Calculated properties

Formula & Case & Method & Length of the newly formed O–H bond in the product [Å] \\
\hline
α-cristobalite SiO2(101) slab terminated with F at an areal density of 4.9 nm⁻² & etch step (*O)SiF3 + HF(g) + NH3(g) → *OH + NH3(g) + SiF4(g) (HF breaking the last Si-O back bond, with NH3 as the proton's relay; once the site has reacted with 2 HF), simulation cell of 1.63 nm² & r²SCAN+rVV10 & 0.97 \\